First-principles data

crystal & space group & theory & longitudinal sound speed of a polycrystal [km/s] & shear sound speed of a polycrystal [km/s] & Debye temperature from the elastic constants [K] \\
\hline
B5C2 & P21/c & r²SCAN, from the elastic constants & 15.11 & 9.78 & 1659 \\
Li2B3O4N & Cmc21 & r²SCAN, from the elastic constants & 10.54 & 6.23 & 1058 \\